Computed values

[optB86b-vdW on r2SCAN geometries] pentatitanium trisilicide (space group P6_3/mcm), indium replacing silicon (In_Si), rich limits set by the pure elements or spontaneous vacancies, ignoring other compounds (remark: not checked against measurements): In impurity formation energy in the Ti-rich limit, referenced to bulk In = 0.21 eV, In impurity formation energy in the Si-rich limit, referenced to bulk In = 2.28 eV
[rev-vdW-DF2//r2SCAN+rVV10] α-cristobalite SiO2(101) with 4.9 NH2 per nm², etch step (*O)2SiF2 + HCl(g) → (*O)SiClF2 + *OH (HCl breaking the Si-O back bond; once the site has reacted with 1 HF), 1.63 nm² cell (remark: not checked against measurements; the surface is metastable, as it has a lower form): energy of the product state with respect to the non-interacting reactants = 0.48 eV, energy of reaction from isolated reactants to product at the most favorable site sampled = 0.01 eV